We ran TASK on H_i near the a-ZrO2/a-Al2O3 interface (site in a-Al2O3 at 0.6 Å from interface no. 1, bound to 1 O in the +1 state and to 2 Zr in the -1 state) (remark: one site in one model; a metastable level in HSE06; the same calculation in HSE06 missed its lab check) and found that its (0/-1) charge transition level above the VBM of amorphous ZrO2 is 1.47 eV.